DFT results

1. OC(O)CC(O)CO/Cu(111): rev-vdW-DF2 (remark: some starts fell apart, so it may be short-lived) shortest C-Cu distance (adsorbate C, surface Cu) 2.00 Å, shortest O-Cu distance (adsorbate O, surface Cu) 1.99 Å, max. O-C bond length (adsorbate) 1.38 Å, longest carbon-carbon bond length in the adsorbate 1.65 Å